Simulation summary

| formula | space group | system | method | remark | net moment [μB/atom] | experiment |
|---|---|---|---|---|---|---|
| ReMo3S5Se3 | P3m1 | +0.8% biaxial strain in the (0001) plane | LAK | - | 0.08 | - |
| RhCo4 | R-3m | - | SCAN | - | 1.61 | - |
| Pb2FeNbO6 | P4/mmm | +0.5% biaxial strain in the (100) plane | DFT-PBE | - | 0.41 | - |
| BaMn2SbBi | P3m1 | - | DFT (LDA) | - | 0.00 | - |
| ZnMnTe2 | P-3m1 | - | DFT-PBE | - | 1.14 | - |
| AgCrS2 | R3m | -2% biaxial strain in the (0001) plane | HSEsol | - | 0.75 | - |
| FeMnBr6 | R3 | +2.4% biaxial strain in the (0001) plane | rev-vdW-DF2 | - | 0.12 | - |
| FeVN2 | P-4m2 | -3% uniaxial strain along [100] | DFT-PBEsol | - | 0.12 | - |
| SnFe2PbO6 | P4/mmm | at 1.5 GPa | DFT-PBE | - | 0.69 | - |
| NiCoBa2Te4 | P4mm | - | DFT-PBE | - | 0.06 | - |
| Co3NiSiPb | P3m1 | -1.5% uniaxial strain along [0001] | DFT-PBE | - | 0.39 | - |
| Cu2NiCo2 | P3m1 | - | DFT-PBEsol | doubtful | 0.75 | - |
| Al7Mn3Mg3 | P6_3/mmc | - | DFT-PBE | - | 0.00 | - |
| CrTiCN | Cm | - | PW91 | - | 0.00 | - |
| Ni4FeNd | P-6m2 | at 4 GPa | DFT-PBEsol | - | 1.07 | Ni4FeNd (P6/mmm) at ambient pressure: saturation moment per atom = 0.895 μB |
| Fe2LaBaO6 | Fm-3m | -2% uniaxial strain along [111] | DFT-PBEsol | - | 0.65 | - |
| MnTe | P6_3/mmc | +2% biaxial strain in the (11-20) plane | DFT-PBE | - | 0.00 | - |
| W2VTaS8 | Pmm2 | - | DFT (LDA) | - | 0.00 | - |
| Cu3Co | Pm-3m | - | DFT-r2SCAN | - | 0.42 | - |
| FeMgO2 | R-3m | +2% uniaxial strain along [1-100] | DFT (LDA) | - | 1.00 | - |
| SbFeSe3 | R3c | - | DFT-r2SCAN | - | 0.00 | - |
| MoRb4S4 | P-43m | - | optB88-vdW | - | 0.22 | - |
| Ni4Pt2FeCo | Pmmm | - | DFT-PBE | - | 1.02 | - |
| Ni3Na2RbF9 | P6_3/mmc | - | DFT-r2SCAN | - | 0.00 | - |